DFT results

bare Ru(0001) surface, tetraisopropoxohafnium adsorbed on a full inhibitor layer of aniline (bound by aniline → C6H6N* + ½ H2; 1.9 per nm²), less one molecule per cell,, cell footprint 1.57 nm² by r2SCAN+rVV10 => d_min(O_molecule–Ru_surface) 2.19 Å, shortest distance from the molecule's Hf to an inhibitor's N 2.17 Å, height of the precursor Hf atom above the topmost heavy atom of the undisturbed layer 0.9 Å, sum of the Bader net atomic charges over the adsorbed molecule -0.04 e